DFT results

Al-doped polar orthorhombic HfO2 (Pca2₁) with Al on 12.5% of cation sites and charge-compensating vacancies on 3.12% of O sites, (111) film, 0% biaxial strain, Hf28Al4O62 SQS cell, homogeneous polarization switching via Pbcm with O crossing the cation planes by r²SCAN+rVV10 (remark: a more distorted form of the stress-free polar phase is lower) => cell volume per cation at the saddle point 31.87 Å3, calculated energy band gap (at the transition state) 3.82 eV
Ti diffusion along the Si-terminated 3C-SiC(111)/Ir(111) coincidence interface, 4:3 lattice match, 30° rotation, strains of 1.9% and 1.9% in SiC by RPBE (remark: the same calculation in r2SCAN missed its lab check; an idealized interface) => migration energy of the substitutional titanium–iridium vacancy complex along [-101] 2.81 eV, migration energy of the substitutional titanium–iridium vacancy complex along [1-21] 2.81 eV
a-In-Ga-O (cation ratio In:Ga = 1:1), Ga atom (neighbours O at 1.82, 1.83, 1.88 and 1.90 Å; nearest metal Ga at 2.84 Å; 2.56 Å from the defect) at interstitial H (charge +1; as a hydroxyl; nearest metals Ga at 2.4 Å, Ga at 2.5 Å, Ga at 2.5 Å, Ga at 2.6 Å and In at 3.2 Å) by r²SCAN ΔSCF (remark: not checked against measurements; a learned potential made the glass; without the cell's charged background, about 0.2 eV higher per unit of positive charge) => Ga 2p binding energy relative to the average for gallium in the defect-free film 0.19 eV
bare Mo(110), band of the symmetric C-H stretch of CH3 bonded to C (2 modes per cell) at the reacting site after the step Ru(dmbd)(CO)3 → Ru(dmbd)(CO)2* + CO* (dmbd = 2,3-dimethylbutadiene), 1.1 nm² cell by DFT-PBEsol (remark: not checked against measurements; the product may have lower forms) => out-of-plane IR intensity per cell 6.5 km/mol
cubic GaAs, Ga-N pair (Ga_As–N_As), lowest formation energy configuration for each q by DFT-HSE06 (remark: the spin is unsure) => acceptor ionization energy (1-/0) 0.51 eV, pressure coefficient of ε(0/-1) − E_V -3 meV/GPa, pressure dependence of the (0/-1) level depth below E_C, d(E_C − E_T)/dP 121 meV/GPa
SiO2(101) (α-cristobalite, 4.9 single silanols/nm²), band of the symmetric C-H stretch of CH3 bonded to C (3 modes per cell) at the reacting site after the step O-H* + Hf(OEt)4 → O-Hf(OEt)3* + EtOH, supercell cross-section 1.6 nm² by r²SCAN+rVV10 (remark: such values missed their lab check in r2SCAN+rVV10; the product may have lower forms) => lower end of the band's harmonic frequency range 3008 cm⁻¹, highest harmonic frequency in the band 3018 cm⁻¹
gas-phase protolysis Ta((CH3)3CN)(N(CH3)2)3 + CH3OH → Ta((CH3)3CN)(N(CH3)2)2(CH3O) + HN(CH3)2 by transition-state theory with Eckart tunneling on r²SCAN-D4//ωB97X-D3(BJ) (remark: the same calculation in ωB97M-V missed its lab check on rates; overstated, as the saddle lies below the reactants) => log10 of the high-pressure-limit rate constant (cm³ molecule⁻¹ s⁻¹) at 100 °C -11.1, log10 of the high-pressure-limit rate constant (cm³ molecule⁻¹ s⁻¹) at 200 °C -11.9, log10 of the high-pressure-limit rate constant (cm³ molecule⁻¹ s⁻¹) at 300 °C -12.4, log10 of the high-pressure-limit rate constant (cm³ molecule⁻¹ s⁻¹) at 400 °C -12.7
interstitial H close to the interface of Al2O3 on the As-terminated (001) surface of GaAs, 3.5 Å into the amorphous Al2O3 from interface 2, the lower As-terminated (001) face of GaAs against Al2O3, bonded to 1 O at charge +1, bonded to 1 Al at charge -1 by TASK (remark: one site in one model; shallow levels aren't counted; its depth differs with its charge) => lowest-energy charge state over the entire GaAs bandgap -1 e
2H-AlN, Cr-for-Al substitution (Cr_Al), charge +1, spin 1, about C3v symmetry, nucleus: Al with 4 N at 1.88 to 1.93 Å, 3.11 Å from the atom with the most spin, mean of 3 alike by DFT-HSE06 (remark: the isotropic part lacks core polarization) => ²⁷Al principal hyperfine constant A_ii (smallest in magnitude) 4.47 MHz, intermediate-magnitude principal value of the ²⁷Al hyperfine tensor 4.70 MHz, largest-magnitude principal value of the ²⁷Al hyperfine tensor 7.30 MHz
Ge dangling bond with three Ge back-bonds in the near-interface region of Ge(001) covered by HfO2, 0.6 Å into the Ge from interface 1, the upper (001) face of Ge against HfO2, total charge 0, reaction: Ge-H → H in one of that atom's back bonds by DFT-HSE06 (remark: one path at one site in one model; the bonds that change differ from those named; the reactants have a lower arrangement; not checked against measurements) => forward activation energy 0.42 eV, energy change of the reaction (products minus reactants) 0.28 eV
zinc blende BN, H at an interstitial site (H_i), spin-polarized, total moment 1 μB at charge state 0 and 0 μB at charge state -1, not the lowest-energy structure but a metastable one at charge state 0 by DD-r²SCAN + one-dimensional multiphonon theory with HSE06 coupling (remark: depends on where the coupling is taken; such values missed their lab check badly, and real capture can be far faster) => direct nonradiative multiphonon electron capture cross section at room temperature, initial charge state 0 2.9e-17 cm²
β-Si3N4 (P63/m), Al on Si's site next to B on Si's site, in its lowest form at each charge by DFT-HSE06 (remark: the pair may not be bound; not checked against measurements) => minimum eigenvalue of the elastic dipole tensor P(q = -2), electron chemical potential at the VBM (positive for a defect that expands the host) -5.7 eV, middle of the three eigenvalues of the elastic dipole P, charge state q = -2, Fermi level pinned at the VBM, P > 0 for expansion -2.4 eV, highest principal component of the elastic dipole tensor, P_max (charge state -2, Fermi level at the valence band maximum, positive for expansion of the host) -1.3 eV
a Si vacancy near the interface of SiO2 on 4H-SiC(11-20), 2.3 Å into the 4H-SiC from interface 1, at a site bonded to 4 C by HISS (remark: one site in one model; shallow levels aren't counted; the defect moves or rebonds away from this site; its rebonding leaves an atom further out short of a bond; a broken-symmetry spin state) => stable charge state q at E_F = E_V (4H-SiC) 2 e, thermodynamically stable charge state with the Fermi level at the 4H-SiC CBM -3 e
TiAl (#123), randomly distributed O interstitials, 5.9 for every 100 atomic sites of the perfect crystal by DFT-PBEsol => ρ 3.95 g/cm3, volume change relative to the perfect crystal with the same number of lattice sites (uncertainty at least 0.5 percentage points) 2.2 %
P on the Al site at the coincidence interface between IrAl(110) and O-terminated α-quartz SiO2(0001), solute coverage 1 atom per 1.27 nm², 10:6 coincidence cell, 0° rotation, SiO2 strained 1.4% and -0.6% by DFT-PBEsol (remark: the same calculation in r2SCAN missed its lab check; an idealized interface, with no sites tried inside the SiO2; the partner has distorted; the conductor would break within itself first; the fracture surfaces are metastable; the bare oxygen-rich face may have a lower form) => change in Griffith work of interfacial separation per solute atom (Rice-Wang, negative if embrittling), solute on the IrAl fracture surface -1.52 eV
a-InGaZnO (In:Ga:Zn = 10:1:1), O atom (bonded to 3 In; 3.08 Å from the defect) at interstitial H (charge +1; as a hydroxyl; nearest metals In at 2.5 Å, In at 2.6 Å, In at 2.6 Å, In at 2.7 Å and In at 3.2 Å) by DFT-r2SCAN (remark: such values missed their lab check; a learned potential made the glass) => ¹⁷O C_Q 4.61 MHz, EFG asymmetry parameter η 0.09
tetragonal (P42/nmc) ZrO2 with Al on 6.25% of the cation sites and compensating vacancies on 1.56% of the O sites, with the dopants filling adjacent cation planes in turn, normal to the polar phase's b axis, stress-free, Zr30Al2O63 cell by r²SCAN+rVV10 (remark: this method missed its lab check) => energy relative to the polar o-phase (Pca2_1) -24.6 meV per formula unit
a-Nb2O5, reaction Nb-O + CH3OH → Nb-OCH3 + H-O of one molecule with one Nb-O bond, at a typical 2.15 Å bond making Nb–O–Nb angles of 118° and 131°, target Nb bonded to 6 O, leaving O to 3 Nb by r²SCAN on r²SCAN+rVV10 geometries (remark: barely checked against measurements; a learned potential made the glass; other bonds change too; probably about 0.2 eV too low, to judge by coupled cluster on molecules; the search is unsure in glasses with a metal; includes the molecule's move from another atom, where it may react more easily; the attacked bond doesn't fully break) => reaction barrier measured from the molecule's most stable state beside the bond 1.44 eV
the aqueous cleavage of the Si-O bond of Si(OH)3-OSi(OSiH3)3 (a cluster model of SiO2) by water (helped by H3PO4), 3 further explicit waters, etchant at 1 mol/L, associative path by LC-ωPBE-D3(BJ)/SMD//B3LYP-D4 (remark: this method missed its lab check) => maximum Gibbs energy rise from the reactants or any minimum to a later transition state at 25 °C 64.3 kJ mol⁻¹, decadic logarithm of the Eyring–Polanyi rate per bond in s⁻¹ at 25 °C with etchant at 1 mol dm⁻³ 1.5
bare anatase TiO2(101), surface Ti atom (bonded to 5 O, and to O of the adsorbate; 0.8 Å below the adsorbate-free surface's top heavy atom) beside adsorbed atomic O, coverage 0.86 per nm² by r²SCAN on r²SCAN+rVV10 geometries => Ti Bader charge (ground state) 2.23 e, Bader atomic charge q(Ti) in the core-hole final state, hole charge counted 2.02 e
a-In-Zn-O (cation ratio In:Zn = 1:2), Zn atom (bonded to 4 O at 1.95 to 2.02 Å) (the lower in coupling of 2 such), defect-free quenched configuration #7 by r²SCAN with semicore states (remark: such values missed their lab check; a learned potential made the glass) => nuclear quadrupole coupling constant C_Q of ⁶⁷Zn -13.2 MHz
hafnon (HfSiO4), Ti-for-Hf substitution (Ti_Hf), charge -2, spin 1, about Cs symmetry, nucleus: Hf with 8 O at 2.06 to 2.36 Å, 3.51 Å from the atom with the most spin by r²SCAN on HSE06 geometries (remark: hardly checked against measurements for such a metal; the isotropic part lacks core polarization) => isotropic hyperfine coupling constant of ¹⁷⁷Hf 4.69 MHz, dipolar ¹⁷⁷Hf hyperfine coupling constant T (A∥ = a_iso + 2T) -0.14 MHz
NbO(OH)2-NHNbO(OH)2 + HF/H3O⁺ reaction (aq, Nb–N cleavage, cluster model of oxidized Nb nitride surface), 3 additional explicit water molecules, 1 M preassociated etchant, incoming ligand binds to the metal first by ωB97M-V/SMD//B3LYP-D4 (remark: this method missed its lab check; the metal has fewer neighbors than in many solids, so may react far more easily than its film; the metal may hold too few waters; ωB97M-V's barriers on metals are below measured ones; forms with a further bridge, which can be much lower, were left out) => gas-phase electronic contribution to ΔG‡ at 25 °C 19.5 kJ mol⁻¹, continuum solvation contribution to the Gibbs energy of activation at 25 °C 18.3 kJ mol⁻¹, ZPE contribution to ΔG‡ at 25 °C -5.8 kJ mol⁻¹, thermal enthalpy component of the free energy barrier at 25 °C 0.2 kJ mol⁻¹, −TΔS‡ at 25 °C -3.0 kJ mol⁻¹
decomposition of surface-bound IrF6 to surface-bound IrF5 and F on Ir(111) with 21.3 coadsorbed B atoms per nm², cell cross-section 1.03 nm^2 by RPBE//rev-vdW-DF2 (remark: the surface itself rearranges; the search may have missed a lower arrangement of the layer; it binds differently on the clean surface) => E_TS(covered) − E_TS(clean), both relative to the gas phase -3.04 eV
the reaction Nb(CH3)3Cl2* → Nb(CH2)(CH3)2Cl2* + H* on Si-terminated NbSi2(10-12) precovered with 13.7 Si per nm², 1.53 nm² cell by optB88-vdW//rev-vdW-DF2 (remark: the same calculation in rev-vdW-DF2 missed its lab check on clean surfaces' barriers; the layer has a lower arrangement that the search missed) => transition-state energy relative to the gas-phase reactant 0.24 eV
hydroxylated h-La2O3(0001) with 10.0 OH/nm², reaction O-H* + LaCp3 → O-La(C5H5)2* + CpH (first ligand exchange), periodic surface cell, 1.20 nm² by HSE06-D3(BJ)//r²SCAN+rVV10 (remark: r2SCAN+rVV10 missed its lab check on barriers; a barrierless path may exist; a higher saddle may lie on the way) => activation energy with respect to the adsorbed reactant 0.68 eV, E_TS − E(separated reactants) -1.71 eV, reverse activation energy from the adsorbed products 0.20 eV, effective energy barrier including the desorption step (largest climb from any state to any later state) 1.21 eV
theta-Al2O3 (#12), Mg-Mg pair (Mg_Al–Mg_Al), lowest formation energy configuration for each q by DFT-HSE06 (remark: not checked against measurements) => relaxation volume at charge +1, Fermi level at the top of the valence band 13.8 Å3, Ω_rel for q = +1 with E_F at the conduction-band minimum 21.0 Å3
the gas-phase protolysis Ti(N(CH3)2)3Cp + HCOOH → Ti(N(CH3)2)2(HCOO)Cp + HN(CH3)2 by ωB97X-D3(BJ) => ΔS_rxn at 298 K and 1 bar -15.3 J/(mol K), ZPE contribution to the enthalpy of reaction 5.4 kJ mol⁻¹
the reaction Ru(C6H6)(chd)* → Ru(C6H6)* + chd* on Ru(10-15) precovered with 5.9 O per nm², 1.69 nm² cell, chd: 1,3-cyclohexadiene by harmonic transition-state theory on r²SCAN+rVV10//rev-vdW-DF2 (remark: the same calculation in rev-vdW-DF2 missed its lab check on clean surfaces' barriers; the layer rearranges into a higher form than its reference, and a lower one may exist; an adsorbate's ring lies on the surface, and has nearly left its metal; the barrier may be far too high, as the path may not begin at the reactant's lowest pose; the search may have missed a lower arrangement of the layer; no saddle was found on the path; may be too fast, as any rise to the separated fragments isn't counted) => log10 of the forward rate constant in s⁻¹ at 200 °C 5.2, log10 of the forward rate constant in s⁻¹ at 300 °C 7.0, log10 of the forward rate constant in s⁻¹ at 400 °C 8.3
F-43m phase of BP with Si-for-P substitution at 3.12% of the P positions (doping level 1.3×10²¹ cm⁻³), periodic dopants in charge state q = 0, undoped lattice parameters from r2SCAN, w/o SOC by TASK on r²SCAN geometries (remark: not checked against measurements) => Fermi velocity relative to that of the undoped band, corrected for supercell zone folding 0.97, spectral weight retained by the unfolded band at E_F 91 %, Si-derived fraction of the band at the Fermi level E_F 4.1 %, site-projected band weight at the Fermi surface (replaced atom, before doping) 1.8 %
a-InGaZnO (In:Ga:Zn = 1:1:2), Zn atom (bonded to 4 O; 3.32 Å from the defect) at an O vacancy with one H 3.7 Å away (charge -1; as H on metal; the missing O was bonded to 2 Ga and 1 Zn; the metals nearest to the vacant site are Zn at 1.4 Å, In at 1.9 Å, Zn at 2.3 Å, Ga at 3.0 Å and Zn at 3.3 Å) by DFT-r2SCAN (remark: not checked against measurements; a learned potential made the glass; metals trap two of the electrons, and in HSE06 such forms are almost never as stable as charge +1; without the cell's charged background, about 0.2 eV higher per unit of positive charge; with the core hole its sign may differ) => ΔE_B(Zn 1s, initial state) with respect to the pristine-film Zn average -0.12 eV, defect-induced initial-state shift in the Zn 1s binding energy of the same atom -0.03 eV
reaction Si2H6* → 2 SiH3* on Ru/Si-terminated CsCl-type RuSi(110) precovered with 7.2 Cl per nm², cell cross-section 0.97 nm^2 by harmonic transition-state theory on optB88-vdW//rev-vdW-DF2 (remark: the same calculation in rev-vdW-DF2 missed its lab check on clean surfaces' barriers; the surface itself rearranges; the layer rearranges into a higher form than its reference, and a lower one may exist; any barrier to entering the layer is left out) => base-10 logarithm of the reaction probability per incident gas molecule at 300 °C, if not blocked by the layer 0.0